Simulation summary

At the DFT-r2SCAN level, PtPd4Fe4 (No. 139) shows a CIE L* of 84, a redness (a*) of -1, a CIE 1976 b* coordinate of 1 and a C* of 1.
According to DFT-r2SCAN, CuCa3Si3 (No. 12) has a CIE L* of 72, a redness (a*) of -2, a CIE 1976 b* coordinate of -4 and a C* of 4.
At the r2SCAN+rVV10 level, CsTi3Bi5 (P6/mmm) shows a CIE L* of 69, a redness (a*) of -5, a CIE 1976 b* coordinate of 1 and a C* of 5.
According to DFT-r2SCAN, BaPdAl4 (Cmcm) has a CIE L* of 83, a redness (a*) of 0.00, a CIE 1976 b* coordinate of 1 and a C* of 1.
At the DFT-r2SCAN level, PdIr2Ti3 (No. 123) shows a CIE L* of 77, a redness (a*) of -2, a CIE 1976 b* coordinate of 0.00 and a C* of 2.
At the DFT-r2SCAN level, Pt12In3Ga (P4/mmm) shows a CIE L* of 85, a redness (a*) of -6, a CIE 1976 b* coordinate of 5 and a C* of 8.
According to DFT-r2SCAN, GaIrHf2 (No. 11) has a CIE L* of 76, a redness (a*) of -2, a CIE 1976 b* coordinate of 4 and a C* of 4.
At the DFT-r2SCAN level, FeMoNb2 (No. 123) shows a CIE L* of 81, a redness (a*) of -1, a CIE 1976 b* coordinate of 0.00 and a C* of 1.
According to DFT-r2SCAN, Pd2NiSe4 (No. 12) has a CIE L* of 85, a redness (a*) of -1, a CIE 1976 b* coordinate of 8 and a C* of 9.
According to DFT-r2SCAN, Mg6Sb2N (No. 225) has a CIE L* of 73, a redness (a*) of 8, a CIE 1976 b* coordinate of -4 and a C* of 9.
According to DFT-r2SCAN, AuSc2S (No. 63) has a CIE L* of 72, a redness (a*) of 5, a CIE 1976 b* coordinate of 12 and a C* of 13.
At the DFT-r2SCAN level, YNi2As2 (I4/mmm) shows a CIE L* of 76, a redness (a*) of -2, a CIE 1976 b* coordinate of 8 and a C* of 8.
At the DFT-r2SCAN level, Zn8Cu3Ba3 (No. 71) shows a CIE L* of 77, a redness (a*) of 4, a CIE 1976 b* coordinate of 1 and a C* of 5.
According to r2SCAN+rVV10, Y4MgTe5 (I4/m) has a CIE L* of 48, a redness (a*) of 26, a CIE 1976 b* coordinate of 1 and a C* of 27.
At the DFT-r2SCAN level, Zn4AuSr5 (No. 123) shows a CIE L* of 81, a redness (a*) of -3, a CIE 1976 b* coordinate of 6 and a C* of 7.
According to DFT-r2SCAN, Al2Pd5ZrY2 (No. 127) has a CIE L* of 74, a redness (a*) of 6, a CIE 1976 b* coordinate of 13 and a C* of 14.